{"compound": "iron monoboride (010)", "space_group": "Cmcm, #63", "system": "slab: large", "method": "r²SCAN", "fluorine adsorption energy calculated with the r²SCAN functional [eV]": -0.45}
{"compound": "RuCu2Al2 (001)", "space_group": "I4/mmm, #139", "system": "slab: large", "method": "r²SCAN", "fluorine adsorption energy calculated with the r²SCAN functional [eV]": -2.23}
{"compound": "Ni5Pd3 (0001)", "space_group": "R-3m, #166", "system": "slab: large", "method": "r²SCAN", "fluorine adsorption energy calculated with the r²SCAN functional [eV]": 0.05}
{"compound": "Hf6N7", "space_group": "P-3m1", "system": "(0001) surface, slab: large", "method": "r²SCAN", "fluorine adsorption energy calculated with the r²SCAN functional [eV]": -1.22}
{"compound": "Pt2Hf8N7 (0001)", "space_group": "R3m, #160", "method": "r²SCAN", "fluorine adsorption energy calculated with the r²SCAN functional [eV]": -0.09}
{"compound": "Os2Nb4N3 (10-11)", "space_group": "R3m, #160", "system": "slab: large", "method": "r²SCAN", "fluorine adsorption energy calculated with the r²SCAN functional [eV]": -2.40}
{"compound": "Pd3Cu4", "space_group": "R-3m", "system": "slab: large", "method": "r²SCAN", "fluorine adsorption energy calculated with the r²SCAN functional [eV]": -0.15}
{"compound": "Ta8Pt2C7 (0001)", "space_group": "R-3m, #166", "method": "r²SCAN", "fluorine adsorption energy calculated with the r²SCAN functional [eV]": 0.13}
{"compound": "AgAl12", "space_group": "R-3, #148", "system": "slab: large", "method": "r²SCAN", "fluorine adsorption energy calculated with the r²SCAN functional [eV]": -1.52}
{"compound": "ZnZr4Sn3Te4 (001)", "space_group": "P-42m, #111", "system": "slab: large", "method": "r²SCAN", "fluorine adsorption energy calculated with the r²SCAN functional [eV]": -0.91}
{"compound": "Mo2NiPt (001)", "space_group": "Pmma, #51", "system": "slab: large", "method": "r²SCAN", "fluorine adsorption energy calculated with the r²SCAN functional [eV]": -0.51}
{"compound": "Ti2Ir2Au2Al", "space_group": "Amm2", "system": "(001) surface", "method": "r²SCAN", "fluorine adsorption energy calculated with the r²SCAN functional [eV]": 0.12}